Computed values

rock-salt BaO (Fm-3m), at 4 GPa | r2SCAN | average volume per atom 20.7 A^3/atom